Computed values

We ran rVV10 on Si<sub>2</sub>SSe<sub>3</sub> (space group C2/m) and found that its CBM effective mass is 0.64 m₀.
We ran PBEsol on InAl<sub>3</sub>P<sub>2</sub>Sb<sub>2</sub> (space group P3m1) (remark: doubtful: the gap is so narrow that the bands may be inverted) and found that its CBM effective mass is 0.21 m₀.